Calculated properties

Cl-terminated Si(100)-(2×1) (one Cl per dimer atom), one impact of a neutral 50 eV Ar atom, incident along the normal, on a line that passes 0.51 Å from Cl 1.9 Å above the top and 0.27 Å from Si at the top, slab at 0 K, depths below the host's highest atom, negative above it / r2SCAN molecular dynamics (remark: one trajectory, not a mean) / potential energy change at 0.8 fs: -0.01 eV / potential energy change at 5 fs: 0.08 eV / potential energy change at 9.2 fs: 1.14 eV / potential energy change at 13.5 fs: 7.67 eV / potential energy change at 18.7 fs: 22.86 eV / potential energy change at 27.9 fs: 5.30 eV